DFT results

We ran DFT (LDA) on Te incorporated on the Se sublattice in Cd2OSe in #62 (Te doping level: 12.5%) and found that its theoretical gap between filled and empty levels is 0.000 eV.
We ran DFT-PBEsol on Br incorporated on the P sublattice in chalcopyrite ZnGeP2 in #122 (1 in every 16 substituted) and found that its theoretical gap between filled and empty levels is 0.216 eV.